Simulation summary

According to r2SCAN+rVV10 with HSE06 band edges, Si on Sb's site in Ag3SbSe4 (Pmn21) (in the growth that favours it most) has a formation energy for E_F in the middle of the band gap of 0.31 eV.
At the r2SCAN with HSE06 band edges level, substitutional nickel on the magnesium site in clinoenstatite (MgSiO3) (Wyckoff 4e, fractional coordinates (0.25, 0.65, 0.47), defect formation energy minimized over allowed chemical potentials) (remark: further charges may be stable) shows a formation energy for E_F in the middle of the band gap of 0.21 eV.
According to r2SCAN+rVV10 with HSE06 band edges, antisite barium on the indium sublattice in BaIn2Se4 (Fddd, orthorhombic) (32h site at (0.09, 0.3, 0.25), under the most favorable growth conditions for the defect) (remark: further charges may be stable) has a formation energy for E_F in the middle of the band gap of 1.79 eV.
According to r2SCAN with HSE06 band edges, substitutional nitrogen on the sulfur site in ordered CuAlTe0.5S1.5 (C2, monoclinic) (2b lattice site, (x, y, z) = (0, 0.77, 0.5), growth limit where this defect forms most easily) has a formation energy for E_F in the middle of the band gap of 1.86 eV.